DFT results

crystal  system  theory  remark  result
bare W(110)  ordered monolayer of the carboxylic acid C12H24O3 (R-COOH → RCOO* + ½ H2, R = 11-hydroxyundecyl), 4.72 molecules per nm², 1 per cell  optB88-vdW on rev-vdW-DF2 geometries  this kind of calculation missed its lab check; such changes were mostly too negative; noisy by about 0.05 eV  ΔWF upon coating -1.74 eV
bare Cu2O(111)  ordered monolayer of the carboxylic acid C12H22O2 (R-COOH → RCOO* + H*, R = undec-10-enyl, H* on a surface anion), 3.23 molecules per nm², 1 per cell  BEEF-vdW on rev-vdW-DF2 geometries  this kind of calculation missed its lab check; such changes were mostly too negative; a non-stoichiometric surface may be more stable; protons moved, so the layer isn't quite the equation's product; includes a rearrangement of the surface  Φ_coated − Φ_uncoated (step in E_vac at zero band bending) -1.02 eV
pristine (0001) face of the α polymorph of Al2O3  ordered monolayer of the carboxylic acid C11H5F17O2 (R-COOH → RCOO* + H*, R = 1H,1H,2H,2H-perfluorodecyl, H* on a surface anion), packing density 2.04 molecules/nm², 2 per supercell  optB88-vdW on rev-vdW-DF2 geometries  this kind of calculation missed its lab check; such changes were mostly too negative; a surface atom has sunk, which raises the work function, and another form may be as low  Φ_coated − Φ_uncoated (step in E_vac at zero band bending) 0.28 eV
bare m-HfO2(001) surface  ordered monolayer of the phosphonic acid C18H39O3P (R-PO(OH)2 → RPO3H* + H*, R = octadecyl, H* on a surface anion), packing density 3.79 molecules/nm², 1 per supercell  rev-vdW-DF2  this kind of calculation missed its lab check; such changes were mostly too negative  Φ_coated − Φ_uncoated (step in E_vac at zero band bending) -1.55 eV